With r²SCAN, we obtain for AlAuNi2 in #123 (same cell size and shape as Ni2AuGa) a mean nearest-neighbour (NN) spacing of 2.609 angstrom and an average nearest-neighbor distance at the 12-coordinate Al site of 2.636 angstrom.
Calculations on Rh3Zn in #187 with v2-sregTM yield an average DOS within approximately ±0.2 eV of the Fermi level of 1.208 states/eV per atom and an average Fermi velocity of 3.235 10⁵ m/s.
Calculations on AlBiGaP in #156 (same cell size and shape as GaAlPSb) with vdW-DF3-opt2 yield an average DOS within approximately ±0.2 eV of the Fermi level of 0.156 states/eV per atom and an average Fermi velocity of 3.308 10⁵ m/s.
Calculations on CoPbSn in #46 with HSE06 yield a volume of 19.0 Å^3/atom.